Simulation summary

Formula; Symmetry; System; Method; Remark; Mean electron mass [electron masses]
KCsCAs₂; Cm, No. 8; (1,1) superlattice; r2SCAN meta-GGA; doubtful; 0.95
InKAs; C2/m, No. 12; -; DFT-LDA; doubtful: the gap is so narrow that the bands may be inverted; 0.14
ZrO₂; P4₂/nmc, No. 137; -; HLE17; -; 0.97
CuBa₂LiO₄; P4/mmm, No. 123; -; BEEF-vdW; doubtful; 1.37
SnBaN₂; I-42d, No. 122; -; DFT (PBEsol); -; 0.28
PNBrCl; Cm, No. 8; (2,2) superlattice; rev-vdW-DF2; -; 2.27
ordered GeS₀.₂₅Se₀.₇₅; Pm, No. 6; -; rev-vdW-DF2; -; 0.25
ZnSiSbAs; Pc, No. 7; (2,2) superlattice; HSE06 hybrid DFT; doubtful; 0.13
LiBS₂; I-42d, No. 122; -; DFT-LDA; -; 0.40
Mg₂GeSiN₄; I-4, No. 82; -; WC; -; 0.47
AuKRbP; Ama2, No. 40; -; r2SCAN meta-GGA; -; 0.37
BaKSb; P6₃/mmc, No. 194; -; r2SCAN meta-GGA; -; 0.32
Cu2C2N2SeS; Pc; 2 + 2 superlattice; HSE06 hybrid DFT; -; 0.49
chalcopyrite MgSiAs2; I-42d; -; HSE06 hybrid DFT; -; 0.33
CdSiP2; I-42d; -; DFT (PBEsol); -; 0.34
GeZrO₃; R3m, No. 160; -; DFT (PBEsol); doubtful; 0.83
SnGeO4; I-4m2; -; r2SCAN meta-GGA; -; 0.25
La₂SeSF₂; P2₁/m, No. 11; (2,2) superlattice; DFT (PBEsol); -; 0.44
GaAlAg₂S₄; I-4, No. 82; (1,1) superlattice; SCAN; -; 0.21
Sn₂Ge₂SSe₃; Pm, No. 6; (4,4) superlattice; rev-vdW-DF2; -; 0.22
Al₂SSe₂; I4₁md, No. 109; -; DFT (PBEsol); -; 0.38
SnPb₂MgS₄; C2/m, No. 12; -; DFT (PBEsol); doubtful: the gap is so narrow that the bands may be inverted; 0.25
ZnSiSb2; I-42d; -; r2SCAN meta-GGA; -; 0.16
Cs2Tl2NiPdSe4; Pmm2; 1 + 1 superlattice; r2SCAN meta-GGA; -; 0.63
GaAlCu₂O₄; P2/c, No. 13; (2,2) superlattice; r2SCAN meta-GGA; -; 0.58
CuCNSe; R3m; -; PBEsol+D3(BJ); -; 0.48
MgZnSbN3; Cm; 1 + 1 superlattice; revTPSS; -; 0.11
CuPt-ordered Al₀.₅Ga₀.₅As; -; -; DFT (PBEsol); -; 0.06
ordered GaAs₀.₅P₀.₅; Pca2₁, No. 29; (2,2) superlattice; DFT (PBEsol); -; 0.15
AuCsTe; Cmcm, No. 63; -; mTASK; -; 0.54
MgZn3Hg2TeSSe4; Cm; 2 + 2 superlattice; DFT (PBEsol); -; 0.06
TlPbSeBr; R3m, No. 160; -; r²SCAN+rVV10; -; 0.46